Simulation summary

Within r2SCAN on HSE06 geometries, Mo on Si's site in 4H-SiC (P63mc) (4H polytype, charge 0, spin 1, on the quasi-cubic site of Si, about C3v symmetry, nucleus: C with 4 Si at 1.88 to 1.89 Å, 4.86 Å from the atom with the most spin, mean of 3 alike) is found to have a net spin within the atom's Voronoi cell of 0.004 electrons. Interstitial Ti in diamond-cubic Ge (Fd-3m) (at the measured lattice, charge +1, spin 3/2, about Td symmetry, nucleus: Ge with 4 Ge at 2.44 to 2.52 Å and 1 Ti at 2.88 Å, 2.88 Å from the atom with the most spin, mean of 6 alike) was studied in PBEsol on HSE06 geometries, where its net spin within the atom's Voronoi cell equals 0.100 electrons. Within r2SCAN on HSE06 geometries, W on Hf's site next to interstitial O in monoclinic HfO2 (P21/c) (charge -1, spin 1/2, about C1 symmetry, nucleus: W with 8 O at 1.96 to 2.33 Å, part of the defect and with the most spin) is found to have a net spin within the atom's Voronoi cell of 0.753 electrons. The (In<sub>Si</sub>–Te<sub>Si</sub>) defect complex in Si-I (charge 0, spin 1/2, about C3v symmetry, nucleus: In with 3 Si at 2.50 Å and 1 Te at 2.85 Å, part of the defect, 4.35 Å from the atom with the most spin) was studied in r2SCAN on HSE06 geometries (remark: the cell is far too small for this state), where its net spin within the atom's Voronoi cell equals 0.011 electrons.